| crystal | symmetry | system | method | energy relative to the Cmc21 ordering with 33% unlike pairs [meV atom⁻¹] |
|---|---|---|---|---|
| MgZn2O3 | Cmc21 | Cmc21 order with 56% unlike pairs | DFT-PBE | -2.750 |